Task: estimate the optB88-vdW//r2SCAN+rVV10 result for the reaction Rh(acac)3 → Rh(acac)2* + acac* (Rh(acac)3 = tris(acetylacetonato)rhodium) on bare copper(111) (slab cell with a surface area of 1.48 nm²) (remark: r2SCAN+rVV10 missed its lab check on barriers; a lower, reacted state exists).
Answer: activation energy from the adsorbed state 1.01 eV

Task: estimate the HSE06-D3(BJ)//r2SCAN+rVV10 result for a full inhibitor layer of (dimethylamino)trimethylsilane (bound by SiMe3(NMe2) + H* → SiC3H9* + C2H7N) on m-HfO2(-111) with surface hydroxyls present as bridging OH (2.3 nm⁻²) and terminal OH (2.3 nm⁻²) (1.31 nm² periodic slab, molecular surface concentration 3.1 nm⁻²) (remark: r2SCAN+rVV10 missed its lab check on layers' densities and losses).
Answer: mean reaction energy per molecule -1.16 eV